Mg_{Si}–Li_{i} in α-quartz SiO2 in P3221 (total magnetic moment 1 μB for q = +2 and 2 μB for q = +1, metastable configuration at q = +1) was studied in HISS (remark: it has rearranged away from the named sites; the same atoms are lower as another defect), where its configuration coordinate displacement ΔQ for the +2/+1 transition equals 9.56 amu^½ Å and its largest single-atom relaxation between charge states +2 and +1 equals 1.09 angstrom.
The band of the bend of OH bonded to three Al (the 4th highest in wavenumber of 4 such; 2 modes per cell) at the reacting site after the step O-H* + SiMe3(NMe2) → O-SiMe3* + HNMe2 on hydroxylated α-Al2O3(1-102), with 4.1 terminal OH and 4.1 bridging OH per nm² (1.2 nm² cell) was studied in rev-vdW-DF2 (remark: not checked against measurements; the product may have lower forms), where its out-of-plane IR intensity per cell equals 37 km/mol.
Within harmonic transition-state theory on optB88-vdW//rev-vdW-DF2, the reaction NiCp(NO)* → Ni(NO)* + (Cp)* on Si-terminated NiSi2(111) precovered with 15.6 Ni per nm² (surface cell area 1.15 nm²) (remark: the same calculation in rev-vdW-DF2 missed its lab check on clean surfaces' barriers; the surface itself rearranges; may be too fast, as any rise to the separated fragments isn't counted) is found to have a log10 k_fwd (s⁻¹) at 200 °C of 6.0, a log10 k_fwd (s⁻¹) at 300 °C of 7.1, a log10 k_fwd (s⁻¹) at 400 °C of 7.9 and a log10 of the probability of reaction per surface impingement from the gas at 300 °C of 0.0.
Within HSE06 ΔSCF, an O atom (bonded to 2 Si at 1.60 to 1.70 Å with an angle of 132°; 3.4 Å from the defect's centre; 1.7 Å into the Si0.5Ge0.5 from the interface) at interstitial H (charge -1; 3.3 Å into the Si0.5Ge0.5 from the interface) in a stack of Si0.5Ge0.5(001)/SiO2 heterostructure with the Si0.5Ge0.5 epitaxially strained to Si (remark: atoms' shifts narrowly missed their lab check; one small model of the interface; the alloy is an ordered stand-in; includes this model's interface dipole) is found to have a ΔE_B(O 1s) referenced to the average line position inside the a-SiO2 layer without the defect of -2.73 eV.
Within r²SCAN+rVV10, single Ca atom on suspended monolayer h-BN with a six-atom nanopore (one ring missing) (in its adsorbed configuration) (remark: this method missed its lab check) is found to have a perpendicular distance from the mid-plane of the sheet of 0.00 angstrom.
The recoil ejection of SiO2(OH)2 from the surface of Si0.5Ge0.5(100)-(2 × 1) with singly H-capped dimer atoms and 13.1 × 10¹⁴ cm⁻² of added O (kick along the outward normal to the group SiO2(OH)2 as a whole with ligands that it shared with its neighbours, which has 1 O-Ge and 1 O-Si bonds to the surface and whose Si lies 1.80 Å below the highest atom, 1.22 nm² cell at 0 K) was studied in PBEsol on r²SCAN geometries (remark: not checked against measurements), where its frozen-fragment dissociation energy for loss of neutral SiO2(OH)2 equals 10.24 eV.
Within r²SCAN+rVV10, polar Pca2₁ orthorhombic Hf0.5Zr0.5O2 ((011) film with ε_xx = ε_yy = -2% in the film plane, one Hf16Zr16O64 SQS supercell, homogeneous reversal via space group Pbcm, O atoms traversing the cation planes) is found to have an average anion displacement relative to the cations of 0.666 angstrom and a mean effective charge of an anion over its switching displacement of -2.01 e.
*MoO2I2 → *MoOI2 + *O on Mo(321) predosed with boron to 16.2 atoms nm⁻² (surface cell area 1.11 nm²) was studied in r²SCAN+rVV10//rev-vdW-DF2 (remark: the same calculation in rev-vdW-DF2 missed its lab check on clean surfaces' barriers; it may split as it lands; the saddle has no imaginary mode on a rigid slab; the surface itself rearranges; the search may have missed a lower arrangement of the layer), where its E_a from the adsorbed reactant equals 1.05 eV.
A surface Ti atom (bonded to H and 8 Si, and to Se of the adsorbate; level with the adsorbate-free surface's top heavy atom) beside reacted H2Se (split into HSe (on Si and Ti) and H (on Si and Ti)) on bare, unpassivated (001) surface of the C54 polymorph of TiSi2 (θ = 0.64 nm⁻²) was studied in r²SCAN+rVV10 (remark: the thin slab distorts; the surface is metastable, as it has a lower form; other products may be lower), where its interatomic distance between bonded Ti and H atoms equals 1.98 angstrom, its minimum bond distance r_min(Ti–Si) equals 2.60 angstrom, its longest Ti-Si bond distance equals 3.01 angstrom and its surface–adsorbate Ti–Se bond length equals 2.69 angstrom.
Ga_{Zr}–F_{i} in monoclinic ZrO2 in P21/c (charge 0, on the O site with 3 Zr at 2.05 to 2.16 Å, atom: Ga with 5 O at 1.91 to 2.34 Å, part of the defect) was studied in r2SCAN, where its net Bader charge on Ga in the ground state equals 1.97 e.
Within rev-vdW-DF2//r²SCAN+rVV10, the etch step F2(g) → 2 F (together on 1 Se) (F2 breaking its F-F bond) on monolayer MoSe2 (1.51 nm² surface cell) (remark: not checked against measurements) is found to have a product energy relative to the separated reactants of -2.15 eV.
Within ωB97M-V//ωB97X-D3(BJ), the gas-phase dissociation Zr(NH2)2(NMe2)⁺ → Zr(NH2)2 + NMe2⁺ (rearranged) (remark: not checked against measurements; a ground state's spin is unsure; spin-contaminated) is found to have a dissociation energy (T = 0 K) of 4.21 eV.